First-principles data

HSE06 gives YLu3O8 (Cm) (remark: doubtful: it includes the strain energy of another functional's geometry) a mixing energy relative to YO2 and LuO2 in the C2/m structure of 0.667 meV per atom.